Computed values

Within HSE06 on r²SCAN+rVV10 geometries, an isolated slab with 6 metal-atom layers built from bulk P21/c HfO2 in the (100) orientation (2 O replaced by 2 F apiece on each surface per 27 Å² cell) (remark: not checked against measurements; the k-mesh can miss a band edge) is found to have an electron affinity from the bulk CBM, averaged over both surfaces of 2.63 eV.
Within scalar-relativistic ωB97M-V, a free pair of neutral carbon and vanadium atoms (lowest electronic state found, relative to the separated-atom limit) (remark: not checked against measurements) is found to have a pair potential V(r) at r = 0.35 Å of 857.6 eV, a pair potential V(r) at r = 0.4 Å of 617.8 eV, a pair potential V(r) at r = 0.45 Å of 458.1 eV, a pair potential V(r) at r = 0.5 Å of 343.1 eV, a pair potential V(r) at r = 0.6 Å of 189.0 eV and a pair potential V(r) at r = 0.7 Å of 102.8 eV.
a freestanding Al2O3 thin film with (001) surfaces and 6 cation layers derived from the bulk θ structure (C2/m) (-2% biaxially strained bare slab, indexed to a 11.8 × 2.9 × 5.6 Å cell) was studied in r²SCAN+rVV10 (remark: the same calculation in HSE06 missed its lab check; the k-mesh can miss a band edge), where its ionization energy from the bulk VBM averaged over both surfaces equals 7.19 eV.
Within HSE06-D3(BJ)//r²SCAN+rVV10, the etch step (*N)3Si(NH2) + HF(g) + HF(g) → (*N)2SiF(NH2) + *NH + HF(g) (HF breaking the Si-N back bond, with a second HF as the proton's relay) on β-Si3N4(10-10) slab capped with 4.5 NH2/nm² and 4.5 NH/nm² (lateral cell size: 1.32 nm²) (remark: r2SCAN+rVV10 missed its lab check on barriers; a higher saddle may lie on the way; a lower adsorbed state, with the proton already passed, may exist; a lower path may exist; a proton is already shared or passed in the adsorbed state; the saddle covers only a later part of the step) is found to have an energy barrier from the adsorbed reactants to the transition state of 2.12 eV.